Computed values

HSEsol gives TeSe5 (space group P2) (remark: doubtful: it includes the strain energy of another functional's geometry) an energy per atom referenced to the C2-ordered phase with 33% unlike pairs of -7.106 meV/atom.
DFT-PBEsol predicts that CoNiCu (space group Imm2) (biaxial ε_∥ = -1.5%, (100) plane) has a cell volume per atom of 10.5 Å³/atom.
DFT-PBE predicts that Sn2S3Te (space group Ima2) (under +4.5% shear between [100] and [001]) has an average nearest-neighbour interatomic distance of 2.654 Å, a minimum first-shell coordination distance d_min of S of 2.582 Å and a distance from S to its farthest first-shell neighbor of 2.697 Å.
DFT (LDA) predicts that W3Ag (space group Pm-3m) has a DOS within ~0.2 eV of E_F of 0.531 states/eV per atom and an average band velocity magnitude at E_F of 6.558 10⁵ m/s.
DFT-PBE gives dinickel germanide (space group P63/mmc) a cell volume per atom of 12.0 Å³/atom.
LAK predicts that InGa3S4 (space group P3m1) (remark: doubtful: it includes the strain energy of another functional's geometry) has an enthalpy of formation of -0.81 eV per atom.
DFT-PBE gives Ga4Al4NP7 (space group Cm) a cell volume per atom of 19.5 Å³/atom.
GFN1-xTB (tight binding) gives GeSi2N4 (space group P21/m) (under +3% shear between [010] and [100]) a reciprocal of the direction-averaged inverse hole effective mass of 2.085 m_0, an energy relative to the unstrained structure of 1.941 meV/atom and a shearing stress of 1.752 GPa.